First-principles data

Task: estimate the PET-OMat-S (machine-learned potential) result for Li7NbO6 (No. 146) (+1% biaxial strain in the (0001) plane).
Answer: energy relative to the unstrained cell 0.972 meV/atom and mean in-plane stress, positive in tension 1.611 GPa